According to r²SCAN, TaCo4P2 [P42/mnm] has a ΔHf of -0.45 eV/atom. At the r²SCAN+rVV10 level, monoclinic RbBe2CN3 [C2/c, monoclinic] shows a ΔHf of -0.83 eV/atom. At the PBE level, MgMoTeO6 [P21212] shows a ΔHf of -1.86 eV/atom. At the r²SCAN+rVV10 level, tetragonal Cs2CuAlCl6 (cesium copper aluminum chloride) [I-42m, tetragonal] shows a ΔHf of -1.80 eV/atom.